First-principles data

- wurtzite CoO(0001) with 5.7 bridging OH per nm² (a model of native cobalt oxide), reaction [C2H3O2]* + MoO2Cl2 → Cl* + [C2H3O2]MoO2Cl* at a full inhibitor layer of acetic acid (bound by AcOH + OH* → C2H3O2* + H2O; 5.7 per nm²), less one molecule per cell,, slab cell with a surface area of 1.40 nm²: rev-vdW-DF2//r2SCAN+rVV10 (remark: not checked against measurements; this method nearly closes the oxide's gap) reaction energy (from the separated reactants to the adsorbed products) -0.49 eV
- cubic Si in Fd3̄m, Si knock-on, struck atom bonded to 4 Si, 144 atoms per cell, 0 K, momentum transfer along [1 0.47 0.85], 16° off the direction to a bonded atom, Si lying 2.3 Å downrange at a lateral offset of 0.7 Å: r2SCAN molecular dynamics (remark: not checked against measurements; may be too low, as the damage wasn't relaxed; from the kinematics of one head-on collision with a free atom) minimum Xe ion energy to give the threshold recoil (for any lasting damage) 23.6 eV, minimum electron energy to give the threshold recoil (for any lasting damage) 153 keV